Sr2Nb2O7 (space group C2/m) by PBEsol (remark: doubtful) -> hole mass (harmonic mean over directions) 1.772 m_e
Ca6GeO8 (space group Fm-3m) by HLE17 (remark: doubtful) -> hole mass (harmonic mean over directions) 1.702 m_e